| Compound | Symmetry | Functional | Result |
|---|---|---|---|
| tetragonal Mg2In9Sn | #123 | r²SCAN | ε2^inter(3 eV) 4.2; ε2^inter(5 eV) 0.94 |
| tetragonal Sc3ZrAl2 | #123 | r²SCAN | lightness in the CIE L*a*b* color space 79; a* (CIELAB colour) 2; CIELAB b* 1; C*ab 2 |